First-principles data

crystal; system; functional; remark; E_TS − E(gas-phase reactant) [eV]; transition-state energy relative to that on the clean surface, both referenced to the gas phase [eV]
the reaction Rh(acac)(CO)2* → Rh(CH3C(O)CHC(CH2)O)(CO)2* + H* on Rh(111) precovered with 23.5 B per nm²; 1.57 nm² cell, acac: acetylacetonate; rev-vdW-DF2; "this method missed its lab check on clean surfaces' barriers; the layer has a lower arrangement that the search missed; the barrier may be too high, as the path starts above the reactants' lowest state; the surface itself rearranges; the search may have missed a lower arrangement of the layer"; -1.57; 1.35